Within DD-PBE0 on HSE06 geometries, an Ir-on-Zn substitution (Ir_Zn) in wurtzite ZnO (charge +2, spin 1/2, about Cs symmetry, nucleus: Zn with 4 O at 1.94 to 2.01 Å, 3.5 Å from the atom with the most spin, mean of 2 alike) (remark: sensitive to the k-mesh) is found to have a ⁶⁷Zn quadrupolar coupling constant CQ of 18.4 MHz and an integrated spin magnetization in the atom's Voronoi volume of 0.012 electrons.